Simulation summary

[r2SCAN meta-GGA] Ni2TiSn (P4/mmm), (110) surface, treated as non-magnetic: specific surface energy = 1.01 J/m²
[r²SCAN+rVV10] Cs7Zn12InSe16 (P1), (110) surface: specific surface energy = 0.42 J/m²
[r²SCAN+rVV10] LiSn2Te3 (Immm), (103) surface: specific surface energy = 0.33 J/m²
[r2SCAN meta-GGA] Hf2ReCo (Fm-3m), (331) surface: specific surface energy = 2.69 J/m²